Calculated properties

ZnCuMo2O8 (space group P-1), at 16 GPa | DFT (PBEsol) | atomic volume: 9.8 Å³/atom
YV2Ru3 (space group P4/mmm), at 12 GPa | DFT (PBEsol) | atomic volume: 14.3 Å³/atom
Ba2Cu2HfS5 (space group C2/m) | PET-MAD-S 1.6 (machine-learned potential) | atomic volume: 22.2 Å³/atom
Ti2Mo2CN (space group Imm2), -3% biaxial strain in the (100) plane | PET-MAD-S 1.6 (machine-learned potential) | atomic volume: 11.9 Å³/atom
CH4N2O (space group P21212), at 2 GPa | HSE06+D3(BJ) | atomic volume: 7.5 Å³/atom
WMo2NbSe8 (space group P3m1) | rVV10 | atomic volume: 21.7 Å³/atom
Ge3SeTe2 (space group Pmmn) | DFT (r2SCAN) | atomic volume: 25.8 Å³/atom
Ru6CoAu (space group Pm-3) | DFT (PBEsol) | atomic volume: 13.8 Å³/atom